We ran DFT (PBEsol) on Al<sub>6</sub>Te<sub>7</sub> [P2<sub>1</sub>/m, no. 11] and found that its E<sub>form</sub> is -0.27 eV/atom.